When Os on the In site in bixbyite indium oxide (q = +2, S = 3/2, 6-fold coordinated In site with a mean O–In distance of 2.18 Å, approximate S6 symmetry) is calculated with PBEsol on HSE06 geometries, the N↑ − N↓ summed over all In atoms is 0.14 electrons, the N↑ − N↓ summed over all O atoms is 1.01 electrons and the N↑ − N↓ summed over all Os atoms is 1.85 electrons.